Simulation summary

Crystal; Space group; Functional; Result
TaNb2Si2; P4/mbm; r²SCAN; "crystallographic density Dx 8.91 g/cm3; E_hull (compound itself excluded from the hull) 13 meV atom⁻¹; cohesive energy per atom 6.72 eV per atom; density of states at the Fermi level 0.59 per eV per atom"
B2 RhGa(110) slab; -; r2SCAN+rVV10; WF 5.01 eV